Calculated properties

Cs2AgSbBr6 double perovskite [Fm-3m, No. 225], -3% (001) biaxial strain | PET-OMat-S (machine-learned potential) | average volume per atom: 36 Å3/atom
LiInO2 [I41/amd], +2.4% biaxial strain in the (001) plane | LDA | average volume per atom: 11 Å3/atom